Simulation summary

Crystal & Space group & System & Functional & Result \\
\hline
tetragonal InTi2W & P4/mmm & - & r2SCAN & Wulff shape elongation 1; equilibrium crystal shape (ECS) flatness 1.3; percentage of total facet area from the dominant form in the equilibrium morphology 27 %; area-weighted mean surface energy from the Wulff construction 2.08 J m⁻²; formation energy ΔEf for a 5 nm crystallite 0.071 eV per atom; Wulff crystal sphericity 0.94 \\
hexagonal AgPbTb & P63mc & - & r2SCAN & mass per unit volume 10.58 g/cm3; E_hull (compound itself excluded from the hull) -68 meV per atom; density of states at the Fermi level 0.13 per eV per atom \\
tetragonal CrRhTi2 & P4/mmm & (001) facet & r2SCAN & work function Φ 3.9 eV \\
rhombohedral AlGeO2 & R-3m & (01-18) facet & r2SCAN & surface energy 0.8 J m⁻² \\
tetragonal AuGa3Na & I4mm & - & r2SCAN+rVV10 & Wulff shape elongation 1.16; equilibrium crystal shape (ECS) flatness 1; percentage of total facet area from the dominant form in the equilibrium morphology 42 %; area-weighted mean surface energy from the Wulff construction 0.82 J m⁻²; formation energy ΔEf for a 5 nm crystallite -0.104 eV per atom; Wulff crystal sphericity 0.96 \\
ZrTi2N & Cmmm & (100) surface & r2SCAN & surface energy 2.0 J m⁻² \\
monoclinic AsSbTe3 & C2/m & - & HSE06 with spin-orbit coupling & calculated energy band gap 0.3 eV \\
Sc2Zr3C4 & C2/m & - & PBEsol & net spin moment 0.0 μB/atom \\
orthorhombic AgBr4FTl4 & Immm & - & HSE06+D3 & enthalpy of formation -0.9 eV per atom \\
double perovskite Ba2O6SbY & - & H in an interstitial position (H_i) & the study of a defect (r2SCAN, against HSE06's band edges) & energy of formation of the defect with the Fermi energy at the gap centre, in the growth limit that favours it 1.52 eV \\
cubic Al2Mo3N & P4132 & (100) facet & r2SCAN & work function Φ 4.3 eV \\
Ti2SnO6 & P42/mnm & - & r2SCAN & volume per atom 11 Å^3/atom \\
hexagonal Sb3Y5 & P63/mcm & (11-22) facet & PBEsol & work function Φ 3.2 eV \\
monoclinic Be2FeO10Si2Y2 & P21/c & - & r2SCAN & bulk elastic modulus 158 GPa \\
tetragonal CCa12Fe8O48Si3Zr8 & I-4 & - & r2SCAN+U & mass per unit volume 4.21 g/cm3; E_hull (compound itself excluded from the hull) 25 meV per atom \\
geikielite (MgO3Ti) & R-3 & (0001) facet & r2SCAN+rVV10 & surface energy 1.4 J m⁻² \\